Computed values

formula & symmetry & theory & remark & highest Γ-point phonon frequency [cm^-1] \\
\hline
orthorhombic GeHfO4 & #65 & PBE & without LO-TO splitting & 774 \\